Computed values

At the RPBE + transition-state theory with r2SCAN vibrations level, interstitial Zr in ZrAl [Cmcm] (remark: the same calculation in r2SCAN missed its lab check on diffusion in compounds; its lowest form is Zr on Al's site plus Al interstitial) shows a log10 of the defect diffusion coefficient along the a axis in cm²/s at 300 °C of -13.0.

According to PBEsol + transition-state theory with r2SCAN vibrations, Al_ads on the Al/Cu-terminated (001) surface of CuAl (C2/m) (ideal cut, lowest-energy termination, cell with β = 125°) (remark: the same calculation in r2SCAN missed its lab check on pure metals' adatoms) has a decimal logarithm of the defect diffusivity in cm²/s for surface migration across [0-10] at 300 °C of -9.5, a base-10 logarithm of the surface mass-transport coefficient δD in cm³ s⁻¹ across [0-10] at 100 °C, stoichiometric material of -26.8, a base-10 logarithm of the surface mass-transport coefficient δD in cm³ s⁻¹ across [0-10] at 300 °C, stoichiometric material of -20.6 and a base-10 logarithm of the surface mass-transport coefficient δD in cm³ s⁻¹ across [0-10] at 400 °C, stoichiometric material of -18.9.

According to r2SCAN + transition-state theory with r2SCAN vibrations, the Al adatom on Al/Ta-terminated D022 Al3Ta(112) (ideal cut) (remark: this method missed its lab check on pure metals' adatoms; uses lower magnetic states in which it wasn't relaxed) has a decimal logarithm of the defect diffusivity in cm²/s for surface migration across [11-1] at 300 °C of -6.3, a base-10 logarithm of the surface mass-transport coefficient δD in cm³ s⁻¹ across [11-1] at 100 °C, stoichiometric material of -24.7, a base-10 logarithm of the surface mass-transport coefficient δD in cm³ s⁻¹ across [11-1] at 300 °C, stoichiometric material of -19.5 and a base-10 logarithm of the surface mass-transport coefficient δD in cm³ s⁻¹ across [11-1] at 400 °C, stoichiometric material of -18.1.

At the r2SCAN + transition-state theory with r2SCAN vibrations level, the surface vacancy V_Rh on Rh/Si-terminated RhSi(100) (B20 structure) (ideal cut, lowest-energy termination) (remark: this method missed its lab check on pure metals' adatoms) shows a base-10 logarithm of the defect's surface diffusion coefficient in cm²/s along the faster of two perpendicular axes at 300 °C of -19.8, a common logarithm of the thickness–diffusivity product δD (cm³/s) for surface mass transport at 100 °C, stoichiometric crystal, faster of two perpendicular surface directions of -51.7, a common logarithm of the thickness–diffusivity product δD (cm³/s) for surface mass transport at 300 °C, stoichiometric crystal, faster of two perpendicular surface directions of -36.5 and a common logarithm of the thickness–diffusivity product δD (cm³/s) for surface mass transport at 400 °C, stoichiometric crystal, faster of two perpendicular surface directions of -32.3.

At the PBEsol + transition-state theory with r2SCAN vibrations level, the Si adatom on the Pd/Si-terminated (10-10) surface of Fe2P-type Pd2Si (ideal cut, lowest-energy termination) (remark: the same calculation in r2SCAN missed its lab check on pure metals' adatoms; the vibrations may not be converged with the k-points; the crystal distorts easily, so it may depend on the cell; may be far off, as the crystal is nearly unstable) shows a decimal logarithm of the defect diffusivity in cm²/s for surface migration across [001] at 300 °C of -8.8, a base-10 logarithm of the surface mass-transport coefficient δD in cm³ s⁻¹ across [001] at 100 °C, stoichiometric material of -32.6, a base-10 logarithm of the surface mass-transport coefficient δD in cm³ s⁻¹ across [001] at 300 °C, stoichiometric material of -24.6 and a base-10 logarithm of the surface mass-transport coefficient δD in cm³ s⁻¹ across [001] at 400 °C, stoichiometric material of -22.4.

At the RPBE + transition-state theory with r2SCAN vibrations level, a missing Si atom in Ti5Si3 [P63/mcm, No. 193] (remark: the same calculation in r2SCAN missed its lab check on diffusion in compounds; a lower path may exist) shows a log10 D_defect (cm²/s) at 300 °C, in-plane (⊥ c) of -33.8.

According to r2SCAN + transition-state theory with r2SCAN vibrations, the Al self-interstitial in LuAl3 [Pm-3m, No. 221] (remark: this method missed its lab check on diffusion in compounds; the barrier is too low for transition-state theory) has a log10 Dd (Dd in cm²/s, diffusivity of the defect itself, T = 300 °C) of -4.0.

According to RPBE + transition-state theory with r2SCAN vibrations, Al on Zr's site paired with one Zr vacancy in Al3Zr [I4/mmm] (D023 structure) (remark: the same calculation in r2SCAN missed its lab check on diffusion in compounds; a lower path may exist) has a log10 D_defect (cm²/s) at 300 °C, in-plane (⊥ c) of -28.5.

According to PBEsol + transition-state theory with r2SCAN vibrations, a single silicon adatom on the silicon-terminated (211) face of CuAl2-structured Ta2Si (top atoms shifted to the lowest form found in the cut's own cell) (remark: the same calculation in r2SCAN missed its lab check on pure metals' adatoms; this form of the face wouldn't be stable in equilibrium) has a log10 D of the defect itself, not weighted by its concentration, in cm²/s at 300 °C along [-111] of -10.7.

According to PBEsol + transition-state theory with r2SCAN vibrations, the Al adatom on fcc Al(210) (ideal cut) (remark: the same calculation in r2SCAN missed its lab check; this ideal face wouldn't be stable in equilibrium) has a decimal logarithm of the defect diffusivity in cm²/s for surface migration across [001] at 300 °C of -8.7.

According to r2SCAN + transition-state theory with r2SCAN vibrations, the Ca vacancy on Ca-terminated C15 Al2Ca(311) (ideal cut, lowest-energy termination) (remark: this method missed its lab check on pure metals' adatoms; its lowest form is Al vacancy plus Al on Ca's site; a lower path may exist; this ideal face wouldn't be stable in equilibrium) has a log10 D of the defect itself, not weighted by its concentration, in cm²/s at 300 °C along [0-11] of -12.6, a log10 [δ_sD_s (cm³/s)] along [0-11], 100 °C, stoichiometric compound of -38.0, a log10 [δ_sD_s (cm³/s)] along [0-11], 300 °C, stoichiometric compound of -28.5 and a log10 [δ_sD_s (cm³/s)] along [0-11], 400 °C, stoichiometric compound of -25.9.

According to r2SCAN + transition-state theory with r2SCAN vibrations, an adsorbed titanium atom on the Al-terminated (001) facet of Al3Ti in the D0_22 phase (ideal cut, lowest-energy termination) (remark: this method missed its lab check on pure metals' adatoms; its lowest form is Ti on Al's site plus Al adatom; uses lower magnetic states in which it wasn't relaxed) has a base-10 logarithm of the defect diffusion coefficient (cm²/s) at 300 °C of -16.4, a lg(δD) for surface mass transport, δD in cm³/s, T = 100 °C, stoichiometric crystal of -54.0, a lg(δD) for surface mass transport, δD in cm³/s, T = 300 °C, stoichiometric crystal of -38.2 and a lg(δD) for surface mass transport, δD in cm³/s, T = 400 °C, stoichiometric crystal of -33.8.